DFT results

With HSE06, we obtain for a sulfur-for-oxygen substitution (2-fold site) in clinopyroxene NaInGe2O6 (site fraction 1/24) an a-axis lattice constant of 10.38 Å, a cell length b of 9.214 Å, a c of 5.725 Å, a mean dopant–neighbour distance over the 2 closest atoms of 2.182 Å and a change in average atomic volume of 2.357 %.
With r²SCAN, we obtain for a cadmium-for-germanium substitution (site 2 of 3) in CaGeO3 wollastonite (site fraction 1/6) an a-axis lattice constant of 7.352 Å, a cell length b of 7.700 Å, a c of 8.042 Å, a mean dopant–neighbour distance over the 4 closest atoms of 2.135 Å and a change in average atomic volume of 0.947 %.